At the r²SCAN level, Co8SiGe3 (Pm-3m) (remark: doubtful) shows a volume per atom of 12.8 Å³/atom. At the LDA level, Y2ZrN2 (yttrium zirconium nitride) (R-3m) shows a DOS within ~0.2 eV of EF of 0.470 states/eV per atom. According to CHGNet 0.3.0 (machine-learned potential), InCuSSe (I212121) (under uniaxial strain of -1.5% in the [001] direction) has a minimum optical phonon frequency ω_min at the Γ point (imaginary modes negative) of 41.49 cm^-1. According to r²SCAN, B4P2AsSb (P3m1) has a calculated density of 4.563 g/cm^3, an avg. NN distance rNN of 2.027 Å, a lattice parameter a of 3.367 Å, a lattice constant c of 11.19 Å and a mean bond length between the B site and its 4 nearest neighbours of 2.076 Å. According to LDA, SnCdS2 (tin cadmium sulfide) (P3m1) (remark: without LO-TO splitting) has an ω_max(Γ) of 303 cm^-1. According to SevenNet-l3i5 (machine-learned potential), intermetallic WPt2Cu (P4/mmm) (remark: doubtful: it relaxed to a cell whose proportions differ from the given one's by over 8%) has a bulk modulus of 219 GPa. According to HSE06, intermetallic WCo4Al3 (I4/mmm) (constrained to the WRu4Al3 lattice) has a DOS within ~0.2 eV of EF of 0.349 states/eV per atom, a spin polarization near EF of -9.68 % and a maximum spin magnetic moment on a single atom of 1.467 Bohr magnetons. At the HSE06 level, CaCs2TeS (Ima2) shows an ω_max(Γ) of the simulation cell of 285.4 cm^-1.